Computed values

orthorhombic VIr was studied in r2SCAN+SOC, where its density of states within about 0.2 eV of the Fermi level equals 0.531 states/eV per atom and its mean Fermi velocity equals 2.950 10⁵ m/s.